DFT results

gallium nitride, substitutional Na impurity at the Ga site (Na_Ga), charge -2 / HSE06 / separation between the sodium atom and each of its 3 nearest nitrogen atoms 2.17 angstrom / harmonic sodium–nitrogen stretch constant for the 3 closest nitrogen atoms 5.2 eV/Å² / d(Na–N) for the 4th nearest N atom 2.20 angstrom / spring constant along the line from sodium to the 4th closest nitrogen atom 4.5 eV/Å²
β-silicon nitride, substitutional Na impurity at the Si site (Na_Si), charge -3 / r2SCAN / separation between the sodium atom and each of its 2 nearest nitrogen atoms 2.05 angstrom / harmonic sodium–nitrogen stretch constant for the 2 closest nitrogen atoms 8.7 eV/Å² / interatomic distance r(Na–N) to the 3rd closest N atom 2.07 angstrom / Na–N bond-stretching force constant k (3rd closest N atom) 8.1 eV/Å² / d(Na–N) for the 4th nearest N atom 2.08 angstrom / spring constant along the line from sodium to the 4th closest nitrogen atom 7.7 eV/Å²
aluminum nitride, Na interstitial defect (Na_i), charge +1 / PBEsol / separation between the sodium atom and each of its 3 nearest nitrogen atoms 2.09 angstrom / harmonic sodium–nitrogen stretch constant for the 3 closest nitrogen atoms 6.4 eV/Å² / separation between the sodium atom and each of its 3 nearest aluminum atoms 2.20 angstrom / harmonic sodium–aluminum stretch constant for the 3 closest aluminum atoms 7.7 eV/Å² / d(Na–N) for the 4th–6th nearest N atoms 2.30 angstrom / Na–N stretching force constant for the 4th to 6th nearest N atoms 1.8 eV/Å²